Calculated properties

At the DFT-r2SCAN level, ErCuSi in P6_3/mmc shows a volumetric mass density of 7.99 g/cm^3, a formation energy ΔEcp relative to the most competing phases of -57 meV atom⁻¹ and an electronic DOS g(EF) of 0.32 per eV per atom.